Calculated properties

α-quartz SiO$_{2}$ (P3$_{2}$21), complex formed by As incorporated on the Si sublattice and F incorporated on the O sublattice, charge state -2 by DFT-r2SCAN (remark: such values missed their lab check) -> initial-state O 1s core-level binding energy shift relative to the pristine crystal for an atom 2.4 Å from the defect center -3.00 eV, initial-state O 1s core-level binding energy shift relative to the pristine crystal for an atom 2.5 Å from the defect center -1.79 eV, initial-state O 1s core-level binding energy shift relative to the pristine crystal for an atom 2.7 Å from the defect center -1.86 eV, initial-state O 1s core-level binding energy shift relative to the pristine crystal for an atom 3.5 Å from the defect center -1.34 eV, initial-state O 1s core-level binding energy shift relative to the pristine crystal for an atom 3.6 Å from the defect center -1.98 eV, O 1s E$_{B}$(defective) − E$_{B}$(pristine), initial state only, single atom, 3rd highest value of 3 kinds of site at 3.8 Å from the defect centre -2.24 eV
gaseous GaMe(vinyl), name: methyl(vinyl)gallium by ωB97M-V//ωB97X-D3(BJ) -> weight of Ga-centered 4p orbitals in the relaxed anion's excess-electron orbital 37 %, weight of Ga-centered 4s orbitals in the relaxed anion's excess-electron orbital 31 %, weight of C-centered 2p orbitals in the relaxed anion's excess-electron orbital 15 %, weight of H-centered 1s orbitals in the relaxed anion's excess-electron orbital 6 %, weight of C-centered 2s orbitals in the relaxed anion's excess-electron orbital 5 %, proportion of the added electron's orbital lying outside the occupied shells of the free atoms at the optimized anion geometry 7 %
amorphous indium gallium zinc oxide (In:Ga:Zn = 3:1:2 in atomic ratio) with interstitial hydrogen, E$_{F}$ at CBM, ½H$_{2}$ as reference state, 168-atom structure no. 3 by DFT-r2SCAN (remark: a learned potential made the glass; not checked against measurements; the trap may ionise in a larger cell) -> ΔE$_{f}$ of OH adjacent to two trapped electrons at its lowest-energy site (q = -1) 0.30 eV
bare Mo(110), reaction Mo(NMe2)4 → Mo(NMe2)3* + NMe2* (Mo(NMe2)4 = tetrakis(dimethylamido)molybdenum) at a full inhibitor layer of acetic acid (bound by AcOH → C2H3O* + O* + ½ H2; 3.9 per nm²), less one molecule per cell,, 1.54 nm² cell, gas at 10 Pa by transition-state theory on r²SCAN+rVV10 (remark: not checked against measurements; each molecule is taken to wait as the bound ion; the adsorbed precursor is ionized, so this holds only at about one per cell; the product can fall back, so it assumes a further step that takes 1 s; with estimated vibrations) -> log10 of net reaction events per site per second at 150 °C, disregarding competing reactions 3.4, log10 of net reaction events per site per second at 250 °C, disregarding competing reactions 2.0, log10 of net reaction events per site per second at 350 °C, disregarding competing reactions -0.8
third intermediate in the aqueous oxidation of the Ge-Si bond of Ge(SiH3)(OH)2-SiH3 (a cluster model of SiGe) by H2O2 with HF, 3 further explicit waters, etchant at 1 mol/L, its parts already together, multistep oxidation; at this point: with the bond broken and nothing in its place by ωB97M-V/SMD//B3LYP-D4 -> WBI of the Ge–Si bond to the leaving group 0.21, IAO charge on the central Ge atom 0.47 e, IAO partial charge of the leaving silicon atom 1.01 e
amorphous 1:2:1 indium-gallium-zinc oxide, O atom (bonded to 3 In and 1 Ga; 3.30 Å from the defect) at interstitial H (charge -1; as H on metal; nearest metals Zn at 1.7 Å, Ga at 1.9 Å, Zn at 2.6 Å, Ga at 2.9 Å and In at 3.0 Å) by DFT-r2SCAN (remark: not checked against measurements; a learned potential made the glass; usually not the lowest form at this charge; includes a lasting rearrangement of the glass; without the cell's charged background, about 0.2 eV higher per unit of positive charge; with the core hole its sign may differ) -> O 1s BE shift (initial state only) vs. mean O BE of the defect-free film 0.42 eV, initial-state ΔBE(O 1s) vs. the same atom without the defect 0.09 eV
wurtzite AlN (P6$_{3}$mc), Cd incorporated on the Al sublattice, total magnetic moment 2 μB for q = +1 and 1 μB for q = 0 by HISS (remark: such barriers missed their lab check, and real ones can be far lower) -> non-radiative hole-capture barrier by Marcus theory, starting from charge state 0 0.00 eV
beta-Si$_{3}$N$_{4}$, Pd incorporated on the Si sublattice, total magnetic moment 1 μB for q = -3 and 0 μB for q = -4 by DD-r²SCAN (remark: an unsure charge correction) -> total mass-weighted distortion ΔQ (-3/-4) 5.02 amu^½ Å, largest atom displacement on changing charge state, -3/-4 0.41 Å